First-principles data

According to HSE06, a vacancy of Zr in monoclinic ZrO2 in P21/c (charge -3, spin 1/2, about C1 symmetry, nucleus: Zr with 7 O at 2.04 to 2.29 Å, 2.06 Å from the atom with the most spin) (remark: this charge is never the stable one) has a ∫(ρ↑ − ρ↓) dV over the atom's Voronoi cell of -0.015 electrons, an integrated s spin density inside the atomic PAW sphere of -0.003 electrons, a d-orbital spin population in the atom's PAW sphere of -0.012 electrons and a f-electron spin density integrated over the atomic PAW sphere of 0.001 electrons. According to r²SCAN+rVV10, one CO2 molecule in amorphous SiO2 of ordinary density, built by bond switching (at one cell's lowest site, centred 2.97 Å from the nearest atom of the undisturbed glass, closest contact C to O 2.98 Å, at rest) (remark: the glass is a bond-switching model) has a harmonic wavenumber ν̃ of the highest-frequency guest mode in a rigid glass matrix of 2410 cm⁻¹, a 2nd largest harmonic wavenumber of the guest species with the host immobilized of 1350 cm⁻¹, a 3rd highest harmonic vibrational wavenumber of the guest in the rigid glass of 650 cm⁻¹, a 4th highest guest harmonic frequency in the frozen-host approximation of 640 cm⁻¹, a 5th highest guest harmonic frequency in the frozen-host approximation of 130 cm⁻¹ and a 6th highest guest harmonic frequency in the frozen-host approximation of 70 cm⁻¹. According to r²SCAN+rVV10, a free-standing (001) film of 6 cation layers cut from polar orthorhombic (Pca21) Hf0.5Zr0.5O2 (polar axis c, Hf and Zr in alternate planes, with 1 × (Cl⁻ added on the positive face and H⁺ added on the negative face) per 26 Å² cell) (remark: not checked against measurements) has a relative change in interlayer spacing from the bulk value for cation layers 1 and 2 (layer 1 at the positive face of the polarisation) of -6.6 %, a relative change in interlayer spacing from the bulk value for cation layers 2 and 3 (layer 1 at the positive face of the polarisation) of -1.2 %, a relative change in interlayer spacing from the bulk value for cation layers 3 and 4 (layer 1 at the positive face of the polarisation) of -0.8 %, a relative change in interlayer spacing from the bulk value for cation layers 4 and 5 (layer 1 at the positive face of the polarisation) of 0.3 % and a relative change in interlayer spacing from the bulk value for cation layers 5 and 6 (layer 1 at the positive face of the polarisation) of -1.3 %. At the HSE06 ΔSCF on r²SCAN geometries level, an O atom (neighbours Ga at 1.90 Å (which has 4 O), Ga at 1.95 Å (4 O), Zn at 2.11 Å (4 O), In at 2.27 Å (6 O)) in underdense amorphous InGaZnO4 of density 5.24 g/cm³ (quenched, defect-free, sample ID 6) (remark: not checked against measurements; a learned potential made the glass) shows an O 1s binding energy relative to the average for oxygen in the defect-free film of 0.85 eV. According to PBEsol, the step along [001] on the (110) surface of RuAl in Pm-3m (unreconstructed, one layer high, from the vicinal (320) surface with terraces 10.5 Å wide, second lowest-energy edge termination in PBEsol at midway chemical potentials, whose least coordinated atom is Ru with 8 neighbours, with 0.5 fewer Al atoms per period than the crystal and its terraces would have, for the Ru atom with 11 neighbours within 3.09 Å) has an outward relaxation perpendicular to the vicinal surface relative to the bulk-terminated position of 0.10 angstrom, a mean signed deviation of bond lengths from their bulk values of 0.1 % and a centre of gravity of the occupied d states referenced to the Fermi energy of -2.09 eV. According to r²SCAN+rVV10, single Pd atom on free-standing ML 1T-PtSe2 with a top-bottom Se vacancy pair at the shortest possible separation (in its adsorbed configuration) has a QB(Pd) of 0.08 e, a Pd magnetic moment (Hirshfeld) of 0.00 Bohr magnetons, a total magnetic moment of 0 Bohr magnetons and a shortest palladium–platinum distance of 2.56 angstrom. According to r²SCAN+rVV10, antipolar orthorhombic (Pbca) ZrO2 with Gd on 12.5% of the cation sites and Ta on 12.5% of the cation sites (stress-free, one quasi-random Zr24Gd4Ta4O64 cell) has an average Bader charge of Gd of 2.20 e, an average Bader charge of Zr of 2.69 e, an average Bader charge of Ta of 3.03 e and an average Bader charge of O of -1.33 e. According to r²SCAN + T-matrix and Boltzmann transport, Li on C's site in C in Fd-3m (charge +1, 2 unpaired electrons, Li relaxed off the site, no free-carrier scattering, 1e20 defects/cm³) (remark: this method missed its lab check on dopants that give free carriers; leaves out scattering by the defect's spin or reorientation; rough, as an atom is too loosely held to be harmonic) has a relative reduction in κph (300 K) of 73 % and a defect contribution to the thermal resistivity at 300 K of 1.1 m K/kW. At the rev-vdW-DF2 level, the reaction Ti(N(CH3)2)(NH2)* → Ti(HN(CH3)2)(NH)* on N/Ti-terminated TiN(100) (remark: this method puts whole depositions too far uphill) shows a ΔrE for separately adsorbed species of 1.19 eV. According to transition-state theory on PBEsol, a single Ru adatom at a B step (with a triangular microfacet) of Ru(0001), with Ge in every third edge site (remark: the same calculation in r2SCAN+rVV10 missed its lab check on barriers; the adatom is metastable, as it's lower once it enters or rearranges the surface; functionals disagree on its spin; the added element's arrangement is assumed; the prefactor is assumed, and may be tenfold off; only a scale, as the barrier is under 3 kT) has a step-edge exchange rate per path for adatom descent at 25 °C of 2.3e+11 s⁻¹, a step-edge exchange rate per path for adatom descent at 100 °C of 3.9e+11 s⁻¹, a step-edge exchange rate per path for adatom descent at 250 °C of 7.4e+11 s⁻¹ and a step-edge exchange rate per path for adatom descent at 400 °C of 1e+12 s⁻¹. According to B2GP-PLYP-D3(BJ)//ωB97X-D3(BJ), the gas-phase dissociative ionization e⁻ + TeMe(NHMe) → Te(NHMe)⁺ + CH3 + 2 e⁻ (remark: not checked against measurements; a ground state's spin is unsure) has a thermochemical threshold Eth(0 K) of 9.76 eV. According to CCSD(T)//PBE0-D3(BJ), the gas-phase reaction Al(CH3CH(CH3)O)Cl2 → Al(CH3CHO)Cl2 + CH3 (remark: not checked against measurements) has a reaction enthalpy at 298 K of 367.4 kJ mol⁻¹. According to r2SCAN, nitrogen at the coincidence-lattice interface of iridium (111) with the (0001) face of β-phase Si3N4 (solute substitution for Ir at a distance of 0.2 Å from the interface plane, one solute per 1.60 nm², 25:3 surface-cell coincidence, 30° rotation, strain on Si3N4 3.2% and 3.2%) (remark: not checked against measurements; an idealized interface, with no sites tried inside the Si3N4; the solute relaxes over 1 Å off that site) has an E_seg relative to an interstitial site in bulk Ir (negative if bound) of -1.77 eV. At the LC-ωPBE-D3(BJ)/SMD//B3LYP-D4 level, the aqueous wet-etch step in which two HF together break the Al-N bond of the AlN model Al(OH)2(H2O)-NHAl(OH)2(H2O) (3 extra explicit H2O, [preassociated etchant] = 1 M, via initial coordination of the entering group to the metal) (remark: this method missed its lab check; includes the metal's uptake of water; the metal may hold too few waters; forms with a further bridge, which can be much lower, were left out) shows a ΔG(separated reactants → reactant complex) at 25 °C of -17.4 kJ mol⁻¹, a G_rel of the Al–F bond-forming, H-transfer transition state TS1 (25 °C, zero at separated reactants) of 10.0 kJ mol⁻¹, a free-energy difference at 25 °C (first intermediate, with the bond intact and a non-water entering group attached to the metal, minus separated reactants) of -50.1 kJ mol⁻¹, a ΔG_TS2 relative to the free reactants (Al-F bond forming, T = 25 °C) of -18.4 kJ mol⁻¹, a Gibbs free energy of the second intermediate (bond intact, new non-water ligand on the metal) relative to the separated reactants at 25 °C of -88.7 kJ mol⁻¹ and a ΔGPC relative to isolated reactants (T = 25 °C) of -115.9 kJ mol⁻¹. At the RPBE + dilute-defect thermodynamics with r²SCAN vibrations level, interstitial Al in PtAl in P213 (in an open site, not as a dumbbell, lowest such form found) (remark: not checked against measurements) shows a log10 of the equilibrium defect concentration per lattice site at 400 °C in the stoichiometric crystal of -31.5, a log10 ceq (per lattice site) at 400 °C, Al-rich by 0.2 at.% of -25.8 and a log10 ceq (per lattice site) at 400 °C, Pt-rich by 0.2 at.% of -35.2. According to r2SCAN, an O atom (bonded to 2 In and 1 Ga at 1.84 to 2.15 Å) (the higher in coupling of 2 such) in a-InGaZnO (In:Ga:Zn = 3:1:1) (quenched, defect-free, sample ID 2) (remark: such values missed their lab check; a learned potential made the glass) has a nuclear quadrupole coupling constant C_Q of ¹⁷O of 4.17 MHz and a η (EFG) of 0.75. According to r²SCAN-D4//ωB97X-D3(BJ), gaseous Mo(NtBu)(OH)2 (name: (tert-butylimido)dihydroxomolybdenum) (remark: a ground state's spin is unsure) has a singlet-to-triplet electronic energy change of -0.03 eV. At the scalar-relativistic r²SCAN level, an isolated system of one neutral copper atom and one neutral tantalum atom (lowest-lying state found, rV(r)/(Z_1Z_2) in atomic units) (remark: not checked against measurements; lacks spin-orbit coupling, which matters here) shows a Coulomb screening function at an internuclear distance of 1.6 Å of 0.000338, a Coulomb screening function at an internuclear distance of 1.8 Å of 6.23e-05, a Coulomb screening function at an internuclear distance of 2 Å of -7.91e-05 and a Coulomb screening function at an internuclear distance of 2.2 Å of -0.000148. According to rev-vdW-DF2, the band of the Hf-N stretch of N bonded to two C and Hf (mixed with the rock of CH3 bonded to N; 2 modes per cell) at the reacting site after the step Si-H* + HfCp(NMe2)3 → Si-Hf(C5H5)(NMe2)2* + HNMe2 on Si(100)-(2×1), with one H on each dimer atom (1.2 nm² cell) (remark: the product may have lower forms) has an intensity-weighted average harmonic wavenumber of 526 cm⁻¹. At the r²SCAN+rVV10 level, Al substituting for Cu at the coincidence interface of Al-terminated θ-CuAl2(001) with two sheets of graphene (one antisite atom every 1.08 nm², supercell of 3:20 surface cells, 15° in-plane rotation, 3.5% and -0.4% strain on the graphene side) (remark: not checked against measurements; an idealized interface, with no sites tried inside the graphene) shows a segregation energy at the most stable site, relative to a substitutional site in bulk CuAl2 (negative = favorable segregation) of -0.07 eV. At the B2GP-PLYP-D3(BJ)//ωB97X-D3(BJ) level, the gas-phase ion-pair formation e⁻ + MoMeCl2 → MoCl2⁻ + CH3⁺ + e⁻ (remark: not checked against measurements) shows a thermochemical threshold Eth(0 K) of 9.89 eV. According to PBE0-D3(BJ) on r²SCAN+rVV10 geometries, one He atom in Nb2O5 glass (most stable site in a single supercell, center 2.95 Å from the nearest unperturbed host atom, shortest guest–host distance d(He–O) = 2.95 Å) (remark: not checked against measurements; a learned potential made the glass) has an insertion energy (from the gas phase, negative when bound) of -0.04 eV. At the r2SCAN level, cleavage fracture on a (111) plane decorated with S_Cu substitutional defects in copper in Fm-3m (Γ_S = 4.52 nm⁻² (1 per 4 primitive 2D cells), cell charge q = 0, cleaved between atomic planes spaced by 2.06 Å) (remark: not checked against measurements) shows a relaxed cleavage energy (sum over both faces) of 2.06 J m-2. At the r²SCAN + T-matrix and Boltzmann transport level, a vanadium substitutional on silicon in 4H-carborundum (4H, Si(k) site, q = +1, defect concentration 1×10²⁰ cm⁻³, free-carrier scattering neglected, directionally averaged) (remark: this method missed its lab check on dopants that give free carriers; the defect's scattering is probably a little low) shows a thermal conductivity (lattice part, 200 K) of 450 W/(m K), a thermal conductivity (lattice part, 400 K) of 175 W/(m K) and a thermal conductivity (lattice part, 600 K) of 114 W/(m K).